Calculated properties

[r2SCAN+D3(BJ)] Hf₄Se₇Te in P3m1, under biaxial strain of -4.5% in the (0001) plane: density of states N(E) averaged over approximately EF ± 0.4 eV = 0.153 states/eV per atom, E(ε) − E(0) = 48.03 meV atom⁻¹, average in-plane normal stress (+ tensile, − compressive) = -6.946 GPa
[vdW-DF-cx] P in P2/m: density of states N(E) averaged over approximately EF ± 0.4 eV = 0.096 states/eV per atom
[r2SCAN+rVV10] Ge₅Si₈C in R3m, under biaxial strain of -2% in the (0001) plane: density of states N(E) averaged over approximately EF ± 0.4 eV = 0.073 states/eV per atom
[r2SCAN meta-GGA] Cu4Sb6N12O in I-43m: density of states N(E) averaged over approximately EF ± 0.4 eV = 0.655 states/eV per atom
[vdW-DF2] Ag₂Sb₂MnSe₆ in C2/m: density of states N(E) averaged over approximately EF ± 0.4 eV = 0.402 states/eV per atom, spin polarisation in the vicinity of the Fermi level = 41.43 %, largest local spin magnetic moment μ_spin = 4.041 μB
[r2SCAN meta-GGA] Pd4Pt4Si3Ge in I4mm: density of states N(E) averaged over approximately EF ± 0.4 eV = 0.208 states/eV per atom
[r2SCAN meta-GGA] Nb₈Co₄SnSb₃ in Cm, ε_biax = -3.6% in the (100) plane, all other strains zero: density of states N(E) averaged over approximately EF ± 0.4 eV = 0.810 states/eV per atom, E(ε) − E(0) = 57.87 meV atom⁻¹, average in-plane normal stress (+ tensile, − compressive) = -15.50 GPa
[DFT (PBEsol)] W₃Ti₂Si₂C₇ in R3m, 3 GPa (remark: doubtful: the average over energy may be far from the value at the Fermi level itself, and can even change the other way): density of states N(E) averaged over approximately EF ± 0.4 eV = 0.397 states/eV per atom
[r2SCAN meta-GGA] CoNi₂Cu₃Al₆ in Pm, under biaxial strain of +1.5% in the (001) plane: density of states N(E) averaged over approximately EF ± 0.4 eV = 0.273 states/eV per atom, spin polarisation in the vicinity of the Fermi level = -6.13 %, largest local spin magnetic moment μ_spin = 0.849 μB
[r2SCAN meta-GGA] Sn6Ge5Si in P3m1, -2.4% biaxial strain in the (0001) plane, other dimensions held: density of states N(E) averaged over approximately EF ± 0.4 eV = 0.171 states/eV per atom, average in-plane normal stress (+ tensile, − compressive) = -3.360 GPa
[N12] In₈Al₂N₈BiSb in Pm: density of states N(E) averaged over approximately EF ± 0.4 eV = 0.152 states/eV per atom
[DFT (PBEsol)] CoCd2 in Fddd: density of states N(E) averaged over approximately EF ± 0.4 eV = 0.722 states/eV per atom, spin polarisation in the vicinity of the Fermi level = -44.01 %, largest local spin magnetic moment μ_spin = 1.174 μB
[HSE06+D3(BJ)] Zr₄S₂Se₅Te in P3m1: density of states N(E) averaged over approximately EF ± 0.4 eV = 0.147 states/eV per atom
[r2SCAN meta-GGA] MnV5B8 in C2, -1% biaxial strain in the (100) plane: density of states N(E) averaged over approximately EF ± 0.4 eV = 0.354 states/eV per atom, spin polarisation in the vicinity of the Fermi level = 3.31 %
[BEEF-vdW] Sc₆Zn₄CdSi in Cmmm: density of states N(E) averaged over approximately EF ± 0.4 eV = 0.765 states/eV per atom
[r2SCAN meta-GGA] MnFe₇B₈ in Cm: density of states N(E) averaged over approximately EF ± 0.4 eV = 0.461 states/eV per atom, spin polarisation in the vicinity of the Fermi level = -32.50 %, largest local spin magnetic moment μ_spin = 2.479 μB